Calculated properties

Sb₂SSeTe in P2₁/m was studied in HSE06+D3(BJ) (remark: doubtful: it includes the strain energy of another functional's geometry), where its formation energy from the elements equals -0.21 eV/atom.

Li5PS in P4/mmm was studied in RPA@r2SCAN, where its formation energy from the elements equals -1.09 eV/atom.

CaSc₂Ni₃ in P4/mmm was studied in LDA, where its formation energy from the elements equals -0.38 eV/atom.

Within PET-MAD-S 1.6+D3(BJ) (machine-learned potential), CuAgZnSiSe4 in I-4 is found to have a formation energy from the elements of -0.44 eV/atom.

Within PBEsol, PbSn₄S₅ in R3̄m is found to have a formation energy from the elements of -0.49 eV/atom.

Within LDA, MgIrPtZn in F4̄3m is found to have a formation energy from the elements of -0.44 eV/atom.

Within vdW-DF2, TaNbMo in I4/mmm (remark: doubtful: it includes the strain energy of another functional's geometry) is found to have a formation energy from the elements of -0.02 eV/atom.

Within PBEsol, GaAlNP in P3m1 is found to have a formation energy from the elements of -0.41 eV/atom.

Within r2SCAN+D3(BJ), ZrReSn2S8 in C2/m is found to have a formation energy from the elements of -0.80 eV/atom.

CoAsTe in Pmn2₁ was studied in LDA, where its formation energy from the elements equals -0.29 eV/atom.

Hf₃CN₂ in Immm was studied in SCAN (remark: doubtful: it includes the strain energy of another functional's geometry), where its formation energy from the elements equals -1.74 eV/atom.

Mg₂Cd₂Zn₂Te₅S in C2 was studied in LDA (remark: doubtful: it includes the strain energy of another functional's geometry), where its formation energy from the elements equals -0.58 eV/atom.

ScAgTe2 in P-3m1 was studied in r2SCAN+D3(BJ), where its formation energy from the elements equals -0.94 eV/atom.

Within PBEsol, MgSF in C2/m is found to have a formation energy from the elements of -2.10 eV/atom.

Within r2SCAN, MgHgPb₂P₄ in I4̄ is found to have a formation energy from the elements of -0.03 eV/atom.

AgAu₅Sn₂ in I4/mmm was studied in PBEsol, where its formation energy from the elements equals -0.05 eV/atom.